Simulation summary

| Compound | Space group | Case | Method | Result | observed |
|---|---|---|---|---|---|
| LaCuZn2Ge | Imm2, #44 | - | AM05 | mean density of states in a window of roughly ±0.4 eV centred on EF 0.386 states/eV per atom | - |
| WAs | Pnma, #62 | - | rSCAN | mean density of states in a window of roughly ±0.4 eV centred on EF 0.483 states/eV per atom | - |
| ScAlTe3 | Imm2 | 1 + 1 superlattice | SevenNet-0 (machine-learned potential) | volume 40.3 Å³ per atom | - |
| Ni4Au | Immm, #71 | - | r²SCAN | mean density of states in a window of roughly ±0.4 eV centred on EF 1.161 states/eV per atom; spin polarization P close to the Fermi level -73.29 %; maximum atom-resolved spin moment 0.761 μ_B | - |
| Cd2ZnHgS4 | Pm, #6 | SL with (m, n) = (1, 1) | GGA-PBEsol | volume 23.5 Å³ per atom | - |
| ordered Hf0.5Ti0.5V3 | P4mm, #99 | SL with (m, n) = (1, 1) | GGA-PBEsol | formation enthalpy 0.05 eV/atom | - |
| ScCu4Sn | F-43m, #216 | - | SCAN | mean density of states in a window of roughly ±0.4 eV centred on EF 0.563 states/eV per atom | - |
| SrCaAu2Zn2 | Pmc21 | 1 + 1 superlattice | GGA-PBEsol | calculated E_gap 0.00 eV | - |
| AgAlS2 | P3m1, #156 | - | GGA-PBEsol | calculated E_gap 1.78 eV | AgAlS2 (chalcopyrite, I-42d): band gap 3.13 eV |
| ZrPdPtGe2 | I-4m2, #119 | - | TPSS | mean density of states in a window of roughly ±0.4 eV centred on EF 0.564 states/eV per atom | - |
| LaYAs2Te2 | P21/m | 2 + 2 superlattice | r²SCAN | formation enthalpy -1.41 eV/atom | - |
| Hf4Pd | I4/mmm, #139 | - | r²SCAN | mean density of states in a window of roughly ±0.4 eV centred on EF 0.936 states/eV per atom | - |
| Ir2Ni3 | I4/mmm, #139 | - | PET-OMat-S (machine-learned potential) | volume 12.4 Å³ per atom | - |
| anti-ThCr2Si2-type Gd2BiO2 | - | - | GGA-PBEsol | magnetic moment 2.79 Bohr magnetons per atom | - |
| CaLaTeSe | P4/mmm, #123 | SL with (m, n) = (3, 3) | GGA-PBEsol | calculated E_gap 0.00 eV | - |
| SrPt2Ge | R-3m | - | TPSS | mean density of states in a window of roughly ±0.4 eV centred on EF 0.434 states/eV per atom | - |